Q: What does DFT-r2SCAN give for a Zn atom (with a share of the trapped electrons; neighbours O at 2.01, 2.14 and 2.19 Å; nearest metal Zn at 2.46 Å; 1.97 Å from the defect) at an O vacancy (charge 0; the missing O was bonded to 4 Zn; nearest metals Zn at 1.7 Å, Zn at 1.8 Å, Zn at 2.0 Å, Zn at 3.1 Å and Zn at 3.3 Å) in a-GaZnO (Ga:Zn = 1:2) (remark: such values missed their lab check; a learned potential made the glass)?
A: The ⁶⁷Zn C_Q is 30.6 MHz and the EFG tensor asymmetry is 0.66.

Task: estimate the DFT-r2SCAN result for a Zn atom (bonded to 4 O; 3.72 Å from the defect) at interstitial H (charge -1; as H on metal; nearest metals Zn at 1.7 Å, Zn at 1.7 Å, Zn at 2.1 Å, Zn at 2.6 Å and In at 3.1 Å) in amorphous In-Zn oxide (In:Zn = 1:5) (remark: such values missed their lab check; a learned potential made the glass; usually not the lowest form at this charge).
Answer: ⁶⁷Zn C_Q 24.1 MHz and EFG tensor asymmetry 0.72

Q: What does DFT-r2SCAN give for a Zn atom (bonded to 4 O; 3.40 Å from the defect) at an O vacancy (charge 0; the missing O was bonded to 2 Ga and 1 Zn; nearest metals Zn at 1.4 Å, Ga at 1.7 Å, Ga at 3.0 Å, Ga at 3.1 Å and Ga at 3.4 Å) in a-GaZnO (Ga:Zn = 1:1) (remark: such values missed their lab check; a learned potential made the glass)?
A: The ⁶⁷Zn C_Q is -19.9 MHz and the EFG tensor asymmetry is 0.52.

Q: What does LAK on r2SCAN geometries give for a Zn atom (bonded to 5 O; 2.38 Å from the defect) at interstitial H (charge +1; as a hydroxyl; nearest metals Zn at 2.4 Å, Ga at 2.4 Å, In at 2.4 Å, In at 2.5 Å and Zn at 2.6 Å) in amorphous In-Ga-Zn-O (In:Ga:Zn = 5:1:3) (remark: such values missed their lab check; a learned potential made the glass; the sign means little, as η is near 1)?
A: The ⁶⁷Zn C_Q is -21.2 MHz.

Task: estimate the LAK on r2SCAN geometries result for a Zn atom (bonded to 4 O; 2.70 Å from the defect) at an O vacancy holding two H (charge +2; as one H on metal and a hydroxyl; the missing O was bonded to 1 Ga and 3 Zn; nearest metals Zn at 1.9 Å, Zn at 2.0 Å, Zn at 2.3 Å, Ga at 3.1 Å and Zn at 3.4 Å) in amorphous In-Ga-Zn-O (In:Ga:Zn = 2:1:3) (remark: such values missed their lab check; a learned potential made the glass).
Answer: ⁶⁷Zn C_Q -21.6 MHz

Task: estimate the r2SCAN with semicore states result for a Zn atom (bonded to 4 O at 1.90 to 2.09 Å) in amorphous Ga-Zn oxide (Ga:Zn = 2:1) (defect-free, quenched sample 8) (remark: such values missed their lab check; a learned potential made the glass).
Answer: ⁶⁷Zn C_Q 26.3 MHz

Q: What does HSE06 on r2SCAN geometries give for a Zn atom (bonded to 4 O; 3.34 Å from the defect) at an O vacancy (charge +2; the missing O was bonded to 3 In; nearest metals In at 2.1 Å, In at 2.3 Å, In at 2.4 Å, In at 3.0 Å and In at 3.2 Å) in amorphous In-Ga-Zn-O (In:Ga:Zn = 5:1:6) (remark: such values missed their lab check; a learned potential made the glass)?
A: The ⁶⁷Zn C_Q is -28.4 MHz.

Task: estimate the LAK on r2SCAN geometries result for a Zn atom (bonded to 4 O; 2.30 Å from the defect) at an O vacancy with one H 4.1 Å away (charge -1; as H on metal; the missing O was bonded to 2 Ga and 1 Zn; the metals nearest to the vacant site are In at 2.0 Å, In at 2.1 Å, In at 2.4 Å, Ga at 2.8 Å and Ga at 3.5 Å) in a-InGaZnO4 (remark: such values missed their lab check; a learned potential made the glass; it may ionize in a larger cell; metals trap two of the electrons, and in HSE06 such forms are almost never as stable as charge +1).
Answer: ⁶⁷Zn C_Q 17.5 MHz

Task: estimate the LAK on r2SCAN geometries result for a Zn atom (neighbours O at 1.99, 2.01, 2.03 and 2.08 Å; nearest metal Zn at 2.96 Å; 2.26 Å from the defect) at interstitial H (charge +1; as a hydroxyl; nearest metals Zn at 2.3 Å, Zn at 2.3 Å, Zn at 2.6 Å, In at 2.6 Å and In at 2.8 Å) in a-InZnO (In:Zn = 1:1) (remark: such values missed their lab check; a learned potential made the glass).
Answer: ⁶⁷Zn C_Q 22.3 MHz and EFG tensor asymmetry 0.45

Q: What does DFT-r2SCAN give for a Zn atom (bonded to 4 O; 3.88 Å from the defect) at interstitial H (charge -1; as a hydroxyl; nearest metals Zn at 2.3 Å, Zn at 2.7 Å, Zn at 2.7 Å, Ga at 2.8 Å and In at 2.8 Å) in amorphous In-Ga-Zn-O (In:Ga:Zn = 1:1:4) (remark: such values missed their lab check; a learned potential made the glass; metals trap two of the electrons, and in HSE06 such forms are almost never as stable as charge +1; includes a lasting rearrangement of the glass)?
A: The ⁶⁷Zn C_Q is 21.5 MHz and the EFG tensor asymmetry is 0.45.

Task: estimate the LAK on r2SCAN geometries result for a Zn atom (bonded to 4 O; 3.03 Å from the defect) (the higher in coupling of 2 such) at an O vacancy (charge 0; the missing O was bonded to 4 Zn; nearest metals Zn at 1.2 Å, Zn at 1.5 Å, Zn at 2.6 Å, Zn at 3.0 Å and Zn at 3.0 Å) in a-InZnO (In:Zn = 1:3) (remark: such values missed their lab check; a learned potential made the glass; it may ionize in a larger cell; includes a lasting rearrangement of the glass).
Answer: ⁶⁷Zn C_Q 25.5 MHz

Q: What does LAK on r2SCAN geometries give for a Zn atom (bonded to 4 O at 1.87 to 2.14 Å) in a-InZnO (In:Zn = 2:1) (sample 3, generated by quenching, no defect introduced) (remark: such values missed their lab check; a learned potential made the glass)?
A: The ⁶⁷Zn C_Q is 28.6 MHz.

Task: estimate the LAK on r2SCAN geometries result for a Zn atom (with a share of the trapped electrons; neighbours O at 2.05, 2.08, 2.18 and 2.42 Å; nearest metal Zn at 2.65 Å; 1.62 Å from the defect) at an O vacancy with one H 2.4 Å away (charge -1; as H on metal; the missing O was bonded to 4 Zn; the metals nearest to the vacant site are Zn at 1.6 Å, Zn at 1.6 Å, Zn at 1.8 Å, Zn at 2.3 Å and Zn at 3.2 Å) in a-GaZnO (Ga:Zn = 1:5) (remark: such values missed their lab check; a learned potential made the glass; the structure isn't a minimum in HSE06; it may ionize in a larger cell; metals trap two of the electrons, and in HSE06 such forms are almost never as stable as charge +1).
Answer: ⁶⁷Zn C_Q 20.0 MHz and EFG tensor asymmetry 0.07

Q: What does r2SCAN with semicore states give for a Zn atom (bonded to 4 O at 1.94 to 2.11 Å) in amorphous In-Ga-Zn oxide (In:Ga:Zn = 2:1:1) (defect-free, quenched sample 8) (remark: such values missed their lab check; a learned potential made the glass)?
A: The ⁶⁷Zn C_Q is 22.1 MHz.

Task: estimate the LAK on r2SCAN geometries result for a Zn atom (bonded to 3 O and 2 H; to 4 O without the defect; 1.66 Å from the defect) at an O vacancy holding two H (charge 0; as two H on metals; the missing O was bonded to 2 In and 1 Zn; nearest metals Zn at 2.0 Å, In at 2.1 Å, Zn at 2.9 Å, In at 3.1 Å and Zn at 3.4 Å) in amorphous In-Ga-Zn-O (In:Ga:Zn = 2:1:2) (remark: such values missed their lab check; a learned potential made the glass; includes a lasting rearrangement of the glass).
Answer: ⁶⁷Zn C_Q 15.4 MHz

Q: What does HSE06 on r2SCAN geometries give for a Zn atom (bonded to 4 O; 3.48 Å from the defect) at interstitial H (charge -1; as H on metal; nearest metals Zn at 1.6 Å, Zn at 1.7 Å, Zn at 2.9 Å, Zn at 3.1 Å and Zn at 3.2 Å) in amorphous In-Ga-Zn-O (In:Ga:Zn = 1:3:6) (remark: such values missed their lab check; a learned potential made the glass; usually not the lowest form at this charge; includes a lasting rearrangement of the glass)?
A: The ⁶⁷Zn C_Q is 12.2 MHz.